{"compound": "nitrogen incorporated in place of oxygen in a low-density amorphous InGaZnO4 network (mass density 5.53 g/cm³)", "system": "at an O site originally bonded to Zn at 2.07 Å, In at 2.09 Å, In at 2.15 Å, Zn at 2.17 Å", "method": "r2SCAN meta-GGA", "remark": "a learned potential made the glass; not checked against measurements, and a related check on crystals missed; the RPA puts such levels lower in energy; one site in one model", "trap depth Ec − Et (+/-) [eV]": 0.65}